LiPm2FeO6 (space group R-3) by r2SCAN+U => atomic volume 11 A^3/atom
Cs₂CeY₂S₆ (space group C2/m) by r2SCAN+rVV10 => atomic volume 31 A^3/atom
Ba₂ScPt₄Ga₃ (space group P4̄m2) by DFT-r2SCAN => atomic volume 22 A^3/atom
TbUSe₄ (space group C2/m) by r2SCAN+rVV10 => atomic volume 30 A^3/atom